Cr₅Si [Cmmm] by r²SCAN => root-mean-square Fermi velocity 1.59 10⁵ m/s, plasma frequency along a 2.41 eV, plasma frequency along b 1.25 eV, plasma frequency along c 2.44 eV
PtK₂As [Cmcm] by r²SCAN => root-mean-square Fermi velocity 4.03 10⁵ m/s, plasma frequency along a 0.49 eV, plasma frequency along b 0.89 eV, plasma frequency along c 3.55 eV
half-Heusler PdMgSb by r²SCAN => root-mean-square Fermi velocity 8.91 10⁵ m/s, plasma frequency along a 6.33 eV, plasma frequency along b 6.33 eV, plasma frequency along c 6.33 eV
Al₃AuNb₂ [P4/mmm] by r²SCAN => root-mean-square Fermi velocity 5.72 10⁵ m/s, plasma frequency along a 4.09 eV, plasma frequency along b 4.09 eV, plasma frequency along c 4.90 eV
Ga₃Nb₂ [Fdd2] by r²SCAN => root-mean-square Fermi velocity 4.09 10⁵ m/s, plasma frequency along a 3.72 eV, plasma frequency along b 3.45 eV, plasma frequency along c 3.43 eV
CrB-type ZrAl [Cmcm] by r²SCAN => root-mean-square Fermi velocity 5.12 10⁵ m/s, plasma frequency along a 6.06 eV, plasma frequency along b 3.34 eV, plasma frequency along c 3.56 eV
NiFeAs [Pm] by r²SCAN => root-mean-square Fermi velocity 1.40 10⁵ m/s, plasma frequency along a 0.94 eV, plasma frequency along b 1.12 eV, plasma frequency along c 1.00 eV
CdAg₄Sr [P-6m2] by r²SCAN => root-mean-square Fermi velocity 8.93 10⁵ m/s, plasma frequency along a 4.88 eV, plasma frequency along b 4.88 eV, plasma frequency along c 8.11 eV
NbTi₃ [Pmmn] by r²SCAN => root-mean-square Fermi velocity 3.02 10⁵ m/s, plasma frequency along a 3.80 eV, plasma frequency along b 3.80 eV, plasma frequency along c 4.18 eV
SrSc2 [I4/mmm] by r²SCAN => root-mean-square Fermi velocity 2.63 10⁵ m/s, plasma frequency along a 3.04 eV, plasma frequency along b 3.04 eV, plasma frequency along c 0.96 eV
IrY₄Te [Pnma] by r²SCAN => root-mean-square Fermi velocity 1.94 10⁵ m/s, plasma frequency along a 1.09 eV, plasma frequency along b 2.40 eV, plasma frequency along c 0.87 eV
LiCu2Si [Fm-3m] by r²SCAN => root-mean-square Fermi velocity 11.10 10⁵ m/s, plasma frequency along a 7.78 eV, plasma frequency along b 7.78 eV, plasma frequency along c 7.78 eV
L12 Ni₃Ge by r²SCAN => root-mean-square Fermi velocity 1.63 10⁵ m/s, plasma frequency along a 1.91 eV, plasma frequency along b 1.91 eV, plasma frequency along c 1.91 eV
Zn₃NbZr₄ [P4/mmm] by r²SCAN => root-mean-square Fermi velocity 3.60 10⁵ m/s, plasma frequency along a 4.24 eV, plasma frequency along b 4.24 eV, plasma frequency along c 2.27 eV
CuAsTe [Pnma] by r²SCAN => root-mean-square Fermi velocity 4.04 10⁵ m/s, plasma frequency along a 1.71 eV, plasma frequency along b 1.85 eV, plasma frequency along c 1.75 eV
CdAg₂Li [Pmmn] by r²SCAN => root-mean-square Fermi velocity 11.44 10⁵ m/s, plasma frequency along a 7.98 eV, plasma frequency along b 6.47 eV, plasma frequency along c 7.31 eV